Compound, Symmetry, Method, Result
BaMgTe2, Pnma, "r2SCAN+rVV10, harmonic", root-mean-square displacement of Te along one axis at 298 K by r2SCAN with dispersion forces 0.1145 Å
CaGeO3 wollastonite, -, HSE06 with spin-orbit coupling, excess of the least direct gap over the band gap by HSE06 with spin-orbit coupling 0.13 eV; narrowing of HSE06's band gap by spin-orbit coupling 0.00 eV
Mn4TbSi2 (010) surface, Cmmm, DFT-r2SCAN, work function 3.05 eV
Sc2Zr2O7, Fd-3m, DFT-r2SCAN, shear modulus 86 GPa; Young's modulus 223 GPa